First-principles data

Si, molybdenum substitutional, charge -1, spin 1/2, about D2d symmetry, nucleus: Si with 4 Si at 2.36 Å, 6.67 Å from the atom with the most spin, mean of 8 alike by r2SCAN on HSE06 geometries → Voronoi spin population of the atom -0.001 electrons